Calculated properties

crystal; space group; case; method; theoretical band gap [eV]
SnPd2P; Pnma; (001) slab, film 13.6 angstroms in thickness; DFT-HSE06; 0.0